## GaSb(110) clean surface, neutral Mg atom on Ga's site, periodic surface cell, 1.58 nm²
r2SCAN+rVV10 results
net atomic charge of Mg from Bader analysis, top layer: 1.48 e
Bader atomic charge of Mg in layer 2: 1.53 e
third-layer Mg Bader charge: 1.54 e
Bader atomic charge of Mg in the fourth atomic layer from the surface: 1.54 e
Bader charge of Mg in the sixth atomic layer: 1.54 e